DFT results

Crystal; Space group; Functional; Result
C12H10Cl2N2O6; P-1, no. 2; r2SCAN+rVV10; "bulk over shear modulus 2.37; longitudinal sound speed 4.37 km/s; transverse sound speed 2.27 km/s; mean sound speed 2.54 km/s; Debye temperature 356 K; minimum lattice thermal conductivity 1.1 W/(m K)"
Y6MgSi2S14; P3; r2SCAN shifted to the HSE06 gap; "refractive index at long wavelengths 2.50; electronic permittivity 6.23; refractive index at 589 nm 2.63; birefringence at long wavelengths 0.003; birefringence at 589 nm 0.001; Abbe number 15"